First-principles data

NaO4I (C2/c), (001) surface, 5.9 Å film by GGA-PBEsol => surface energy 0.2 J m⁻²
SnZnBa2 (Fm-3m), Ca-on-Ba substitution (Ca_Ba), 1 in 16 by HSE (remark: doubtful: it includes the strain energy of another functional's geometry) => energy of substitution 0.2 eV
CoNiCu3, (11-20) film, about 7 Å thick, with Ir for the outermost Co by BLYP => WF 3.9 eV
ZrAu2Al (P63/mmc) by GGA-PBEsol (remark: without LO-TO splitting) => highest optical phonon frequency at Γ 289 1/cm
Ga3AlPt4Ti4Li4 (I4mm) by PET-OMAD-S (machine-learned potential) => V/N 15 Å^3/atom
Pd5Pt4Ge4 (I4/m) by PET-OMat-S (machine-learned potential) => compression modulus 147 GPa
Lu2MoWN6 (R3) by DSH => calculated electronic band gap 2.3 eV
(100) SnGe4Si surface (I-4m2), 6.1 Å film, hydrogen-capped by WC => EA 3.3 eV
CdZn3Se3Te (R3m) by HSE => calculated electronic band gap 1.8 eV
(100) Zr2Ti3C2N3 surface (C2/m), 4.5 Å film by GGA-PBEsol => density of states within about 0.2 eV of the Fermi energy 0.568 states/eV per atom
Cu4MnNiGe2S8 (Amm2) by GGA-PBEsol => density of states within about 0.4 eV of the Fermi energy 0.412 states/eV per atom, spin polarization around the Fermi energy 2.27 %, maximum spin magnetic moment on a single atom 3.981 μ_B, ΔH_mix relative to Cu2MnGeS4 (I-42m) and Cu2NiGeS4 (I-42m) 0.116 meV per atom
HfBa2Se4 (P21/m) by BEEF-vdW (remark: doubtful: it includes the strain energy of another functional's geometry) => ΔE_f -1.8 eV/atom
(100) Al5NiCo2 surface (I4mm), 9.9 Å film by HSE => calculated electronic band gap 0.0 eV
Ru3Ir2Co5 (P3m1) by SevenNet-0 (machine-learned potential) => ΔE_f 0.1 eV/atom
Sc2MgSe (R-3m) by r2SCAN+D3(BJ)-ATM => V/N 23 Å^3/atom
V4W3Cr (P4/mmm) by r²SCAN => V/N 14 Å^3/atom